B2GP-PLYP-D3(BJ)//ωB97X-D3(BJ) run on electron-induced heterolytic dissociation Co(SiH3)(CO)3 → Co(SiH3)(CO)2⁻ + CO⁺ in the gas phase (remark: not checked against measurements; the double hybrid and the other functionals disagree; spin-contaminated) finished: thermochemical threshold at 0 K = 16.13 eV
ωB97M-V//ωB97X-D3(BJ) run on gas-phase ion-pair formation e⁻ + Se(NHMe)2 → Se(NHMe)⁻ + NHMe⁺ (rearranged) + e⁻ (remark: not checked against measurements) finished: thermochemical threshold at 0 K = 6.69 eV
PBE0-D3(BJ)//ωB97X-D3(BJ) run on fragmentation of an isolated SnCl3(OSiH3) molecule into SnCl3⁻ and SiH3O upon electron attachment (remark: not checked against measurements) finished: thermochemical threshold at 0 K = -0.40 eV
ωB97M-V//ωB97X-D3(BJ) run on gas-phase dissociative ionization e⁻ + AlMe3 → AlMe2⁺ + CH3 + 2 e⁻ (remark: not checked against measurements) finished: thermochemical threshold at 0 K = 9.62 eV